A neutral missing Sn atom in Cl38FHK8Sn8Sr8 in P1, #1 (in the tin-rich limit) was studied in r²SCAN+rVV10, where its energy of formation equals 0.01 eV.
Within DFT-r2SCAN, a neutral missing O atom in Al6MgO16Sc4 in C2, #5 (in the oxygen-rich limit) is found to have an energy of formation of 6.56 eV.
A neutral missing Nb atom in niobium pentachloride (NbCl5) in C2/m, #12 (in the niobium-rich limit) was studied in r²SCAN+rVV10, where its energy of formation equals 9.83 eV.
Within DFT-HSE06, a neutral missing O atom in ordered Rb0.5K0.5TaTeO6 in Imm2, #44 (in the oxygen-rich limit) is found to have an energy of formation of 2.30 eV.
Within DFT-PBEsol, a neutral missing In atom in InMn2N in P63/mmc, #194 (in the indium-rich limit) is found to have an energy of formation of 0.89 eV.
Within DFT-r2SCAN, a neutral Re vacancy in InRe3N6 in P6322 (Re-rich) is found to have an energy of formation of 8.19 eV.
Within DFT-PBEsol, a neutral missing O atom in CdLi6O24SbV5Zn5 in P1, #1 (in the oxygen-rich limit) is found to have an energy of formation of 1.58 eV.
Within r²SCAN+rVV10, a neutral missing O atom in Ba3CoO5 in P4/ncc, #130 (in the oxygen-rich limit) is found to have an energy of formation of 2.54 eV.
Within DFT-r2SCAN, a neutral missing O atom in tricadmium silicate (Cd3SiO5) in P4/nmm, #129 (in the oxygen-rich limit) is found to have an energy of formation of 2.91 eV.
A neutral Se vacancy in LiSr3AlAs2Se2 in P2/m (Se-rich) was studied in r²SCAN+rVV10, where its energy of formation equals 5.18 eV.
Within DFT-r2SCAN, a neutral missing In atom in In5IrY3 in P-62m, #189 (in the indium-rich limit) is found to have an energy of formation of 1.77 eV.
A neutral Te vacancy in LiSr4BiTe3 in P-3m1 (Te-rich) was studied in r²SCAN+rVV10, where its energy of formation equals 4.67 eV.